DFT results

At the HSE06 level, Al3In9P2Sb10 [Cm, #8] (remark: doubtful: it includes the strain energy of another functional's geometry) shows a ΔH_mix relative to In6PSb5 (Pmm2) and Al6PSb5 (Pmm2) of 0.228 meV/atom.